Simulation summary

Co2Cu3 [Immm] by DFT-PBE (remark: doubtful: it includes the strain energy of another functional's geometry) -> E_form 0.2 eV atom⁻¹